DFT results

- UHf4N5 [No. 166]: r2SCAN meta-GGA formation enthalpy -1.9 eV per atom
- Eu2PH [No. 166]: r2SCAN meta-GGA formation enthalpy -1.0 eV per atom
- PbVO3 [No. 129]: r2SCAN meta-GGA formation enthalpy -1.9 eV per atom
- TmIr2B2 [No. 70]: DFT (PBE) formation enthalpy -0.7 eV per atom